Compound	Symmetry	Functional	Remark	Enthalpy of mixing ΔH_mix from the C2 end members SnSi3O8 and SnGe3O8 [meV atom⁻¹]
SnSiGe2O8	C2	WC	doubtful: it includes the strain energy of another functional's geometry	5.692